First-principles data

Crystal	Symmetry	Case	Method	Remark	Result
m-HfO₂	-	La at the Hf position next to Ta at the Hf position, q = 0	r2SCAN	such values missed their lab check	O 1s EB(defective) − EB(pristine) in the initial-state picture for an atom 1.3 Å from the defect centre 0.20 eV; O 1s EB(defective) − EB(pristine) in the initial-state picture for an atom 1.4 Å from the defect centre 0.31 eV; O 1s EB(defective) − EB(pristine) in the initial-state picture for an atom 2.4 Å from the defect centre 0.55 eV; O 1s EB(defective) − EB(pristine) in the initial-state picture for an atom 2.6 Å from the defect centre 0.09 eV; O 1s EB(defective) − EB(pristine) in the initial-state picture for an atom 2.7 Å from the defect centre -0.42 eV; O 1s EB(defective) − EB(pristine) in the initial-state picture for an atom 2.9 Å from the defect centre -0.14 eV
rhombohedral LaAlO₃	R3̄c	Mg at the Al position next to an O vacancy, q = +1	r2SCAN	such values missed their lab check	O 1s EB(defective) − EB(pristine) in the initial-state picture for an atom 3.4 Å from the defect centre 0.45 eV; O 1s EB(defective) − EB(pristine) in the initial-state picture for an atom 4.8 Å from the defect centre 0.49 eV
hexagonal La₂O₃	-	F at the O position next to Sr at the La position, charge state 0, at the O site with 6 La neighbors at 2.73 Å	r2SCAN	such values missed their lab check	O 1s core-electron binding energy shift ΔCEBE referenced to defect-free bulk (initial-state model, mean of 2 atoms at a distance of 5.4 Å from the defect centre) 0.08 eV; O 1s EB(defective) − EB(pristine) in the initial-state picture for an atom 6.4 Å from the defect centre 0.08 eV